Computed values

Formula, Space group, Functional, Result
VFe₆Co, P4/mmm, r2SCAN, plasma frequency 4.55 eV; rms Fermi velocity 5.02 ×10⁵ m/s; resistivity times mean free path 12.7 ×10⁻¹⁶ Ω m²; lowest plasma frequency 4.40 eV; highest plasma frequency 4.62 eV; resistivity times mean free path along best axis 12.2 ×10⁻¹⁶ Ω m²
C₁₀H₁₅NO₃, P2₁, r2SCAN+rVV10, electron density of states mass 8.3 m_e; effective density of conduction states at 300 K 6e+20 per cm³; distance to the next conduction band 0.05 eV; hole mass 8.7 m_e; hole density of states mass 8.7 m_e; effective density of valence states at 300 K 6.5e+20 per cm³
Mg₂TiIn₄, I4/mmm, r2SCAN, mean Bader basin volume (Mg) 7.2 Å³; mean Bader basin volume (Ti) 14.5 Å³; mean Bader basin volume (In) 32.5 Å³
Cs₃Pb₂CdBr₉, P3̄m1, r2SCAN+rVV10, electron density of states mass 0.32 m_e; effective density of conduction states at 300 K 4.5e+18 per cm³; distance to the next conduction band 1.19 eV; hole mass 0.61 m_e; hole density of states mass 2.5 m_e; effective density of valence states at 300 K 1e+20 per cm³